compound & symmetry & case & functional & isotropic HFCC of ⁷Li [MHz] & dipolar HFCC A_dip of ⁷Li (A∥ = A_iso + 2A_dip) [MHz] & ⁷Li quadrupole coupling constant (QCC) [MHz] & N↑ − N↓ in the atom's Voronoi cell [electrons] \\
\hline
ZnGaInO4 & P2/m, No. 10 & aluminum–lithium defect pair (Al_Zn–Li_Zn), Ga and Zn ordered in rows, charge +1, spin 1/2, about C1 symmetry, nucleus: Li with 4 O at 1.92 to 2.04 Å, part of the defect, 2.01 Å from the atom with the most spin & PBEsol on HSE06 geometries & -2.11 & 1.57 & -0.08 & -0.003 \\